Computed values

quartz-type germanium dioxide, Vac_O-Vac_O associate; HSE06 (remark: v_O–v_O(+2) may not be converged); metastable charge-state transition level (+2/+3) referenced to the VBM: 1.47 eV; metastable charge-state transition level (+2/+3) under the CBM: 4.08 eV; metastable charge-state transition level (+1/+2) referenced to the VBM: 3.35 eV; metastable charge-state transition level (+1/+2) under the CBM: 2.20 eV
Mg4PtGa3 (Pmm2); r2SCAN; EFG Vzz (Pt): 11.0 ×10²¹ V/m²; EFG asymmetry (Pt): 0.23
YPt2B2 (C2/c); r2SCAN; EFG Vzz (Pt): -24.9 ×10²¹ V/m²; EFG asymmetry (Pt): 0.85
Mn2Ga (I4/mmm); r2SCAN+SOC; MAE/V: -1.35 MJ/m³; magnetic anisotropy energy (MAE): -0.18 meV per magnetic atom [measured: Mn2Ga (D0_22, I4/mmm): magnetic anisotropy constant 2.35 MJ/m³ (298 K)]